{"formula": "aqueous redox couple [Cu(C9H6NO)(H2O)4]⁺/[Cu(C9H6NO)(H2O)], written as [Cu(C9H6NO)(H2O)4]⁺ + e⁻ ⇌ [Cu(C9H6NO)(H2O)] + 3 H2O", "case": "ligand, in any protonation state: 8-hydroxyquinolinate", "xc": "ωB97M-V/C-PCM//B3LYP-D4 with no outer waters and a literature proton hydration energy", "remark": "the same calculation in ωB97M-V/SMD missed its lab check", "standard reduction potential vs SHE [V]": 0.21}
{"formula": "reduction half-reaction of [TeO2F(OH)3]²⁻ in aqueous solution, [TeO2F(OH)3]²⁻ + 2 H⁺ + 2 e⁻ → [TeO2F(OH)]²⁻ + 2 H2O", "xc": "r2SCAN-D4/SMD//B3LYP-D4 with no outer waters", "remark": "the same calculation in ωB97M-V/SMD missed its lab check; the method's mean absolute error on like measurements is 0.26 V", "standard reduction potential vs SHE [V]": 0.84}